Formula	Space group	System	Theory	Remark	Result
Sc6MgZnO2	#225	-	HSEsol	-	density of states within about 0.2 eV of the Fermi energy 0.394 states/eV per atom
BeMg2Zn2SeTe4	Cm	-	r2SCAN	-	ρ 4.609 g cm⁻³; mean nearest-neighbour distance 2.566 Å; length of lattice vector a 35.30 Å; b lattice parameter 4.281 Å; unit-cell edge length c 7.433 Å; angle between the a and c axes of the conventional cell 93.68 °
ScHf2NbO8	#119	-	LMBJ	-	reciprocal of the direction-averaged inverse hole effective mass 3.485 m₀
TiWSi4	#129	-	r2SCAN	-	heat of formation -0.3 eV atom⁻¹
KMgBiI6	#149	ε_biax = +0.5% in the (0001) plane	HSE06	-	calculated minimum direct band gap 3.620 eV; reciprocal of the direction-averaged inverse hole effective mass 2.760 m₀; elastic strain energy -0.426 meV/atom; avg. in-plane stress (+ = tension) 0.121 GPa
Nb4Zn3	#191	at the lattice parameters of Nb4Al3	LDA (VWN)	doubtful	density of states within about 0.2 eV of the Fermi energy 0.670 states/eV per atom
TaRe3Se6Te2	#187	-	r²SCAN+D3(BJ)	-	density of states within about 0.4 eV of the Fermi energy 0.555 states/eV per atom; spin polarization P close to the Fermi level 34.00 %; largest on-site spin moment 0.828 Bohr magnetons
CuSiO3	#51	-	PBEsol+DMFT	not the ground state	maximum long-time d-shell magnetic moment in the paramagnetic phase 0.858 Bohr magnetons; maximum equal-time d-shell moment 0.937 Bohr magnetons
Cs4K2SbP	P-6m2	+2% uniaxial strain along [0001]	PBEsol	doubtful: the gap is so narrow that the bands may be inverted	average electron effective mass 0.16 m₀
Pt12Ag3Sn	#123	-	MACE-MPA-0 (machine-learned potential)	-	lowest ω_opt(Γ) (< 0 if imaginary) 38.49 cm^-1
In3GaTe4	#156	-	r²SCAN+D4	-	heat of formation -0.4 eV atom⁻¹
CdSc2SiO6	#146	at the lattice parameters of CdIn2SiO6	r2SCAN	-	average electron effective mass 0.58 m₀